First-principles data

Calculations on an N atom (in C9H17N2Zr; bonded to 2 C and Zr, and to Hf of the surface) of the adsorbed product of the step O-H* + ZrCp(NMe2)3 → O-Zr(C5H5)(NMe2)2* + HNMe2 on amorphous HfO2 with 6.7 OH per nm² (coverage 0.84 per nm²) with r2SCAN+rVV10 (remark: one small patch, and a learned potential made the glass; the product may have lower forms) yield a minimum bond distance r_min(N–C) of 1.46 angstrom, a longest N–C bond of 1.47 angstrom, an internuclear distance of the nitrogen-zirconium bond of 2.27 angstrom, an adsorbate–surface N–Hf bond length of 2.32 angstrom and a height above the topmost non-hydrogen atom of the adsorbate-free surface of -0.8 angstrom.

Calculations on an N atom (bonded to 2 C and Ta, and to Ni of the surface) of intact adsorbed Ta(NMe2)5 on bare NiSi(010), in the setting Pnma, whose b is the shortest axis (coverage 0.44 per nm²) with r2SCAN+rVV10 (remark: the thin slab distorts; the surface is metastable, as it has a lower form; at best metastable, as a reacted form is lower) yield a minimum bond distance r_min(N–C) of 1.46 angstrom, a longest N–C bond of 1.48 angstrom, an internuclear distance of the nitrogen-tantalum bond of 2.21 angstrom, an adsorbate–surface N–Ni bond length of 2.14 angstrom and a height above the topmost non-hydrogen atom of the adsorbate-free surface of 2.4 angstrom.

Calculations on an N atom (in C6H16NSi; bonded to 2 C and Si, and to Al of the surface) of the adsorbed product of the step SiH3* → SiH2* + H* (earlier: SiH3(NiPr2) dissociates at its bond to NiPr2) on Al2O3(0001) (α phase, clean surface) (areal coverage of 0.73 per square nanometer) with r2SCAN+rVV10 (remark: the product may have lower forms) yield a minimum bond distance r_min(N–C) of 1.51 angstrom, a longest N–C bond of 1.52 angstrom, an internuclear distance of the nitrogen-silicon bond of 2.10 angstrom, an adsorbate–surface N–Al bond length of 1.91 angstrom and a height above the topmost non-hydrogen atom of the adsorbate-free surface of 2.2 angstrom.

Calculations on an N atom (bonded to 3 C; one of 2 alike) of intact adsorbed 1,3-dimethylimidazol-2-ylidene on hydroxylated anatase TiO2(001) slab with 4.7 terminally bound OH per nm² of surface (areal coverage of 0.78 per square nanometer) with r2SCAN+rVV10 (remark: the real surface's full reconstruction is left out; at best metastable, as a reacted form is lower) yield a minimum bond distance r_min(N–C) of 1.36 angstrom, a longest N–C bond of 1.46 angstrom and a height above the topmost non-hydrogen atom of the adsorbate-free surface of 1.7 angstrom.

Calculations on an N atom (bonded to 2 C and Hf) of intact adsorbed HfCp(NMe2)3 on bare (0001) face of beta-Si3N4 (areal coverage of 0.67 per square nanometer) with r2SCAN+rVV10 (remark: the surface is metastable, as it has a lower form; partly dissociated, with a bond stretched by over 18%; at best metastable, as a reacted form is lower) yield a minimum bond distance r_min(N–C) of 1.45 angstrom, a longest N–C bond of 1.46 angstrom, an internuclear distance of the nitrogen-hafnium bond of 2.15 angstrom and a height above the topmost non-hydrogen atom of the adsorbate-free surface of 3.3 angstrom.

Calculations on an N atom (in C6H18N3Ti; bonded to 2 C and Ti; one of 3 alike) of reacted Ti(NMe2)4 (split into C6H18FN3Ti (with F from the slab, with no bond to the surface) and C2H6N (on Si)) on Si(100)-(2×1), with one F on each dimer atom (coverage 0.85 per nm²) with r2SCAN+rVV10 (remark: other products may be lower) yield a minimum bond distance r_min(N–C) of 1.44 angstrom, a longest N–C bond of 1.45 angstrom, an internuclear distance of the nitrogen-titanium bond of 1.88 angstrom and a height above the topmost non-hydrogen atom of the adsorbate-free surface of 2.8 angstrom.

Calculations on an N atom (bonded to 2 C and Si) of intact adsorbed SiMe2(NMe2)2 on fluorinated wurtzite ZnO(10-10) (F coverage 11.9 nm⁻²) (areal coverage of 0.75 per square nanometer) with r2SCAN+rVV10 (remark: the surface is metastable, as it has a lower form; a bond of the surface opens) yield a minimum bond distance r_min(N–C) of 1.47 angstrom, a longest N–C bond of 1.48 angstrom, an internuclear distance of the nitrogen-silicon bond of 1.77 angstrom and a height above the topmost non-hydrogen atom of the adsorbate-free surface of 1.4 angstrom.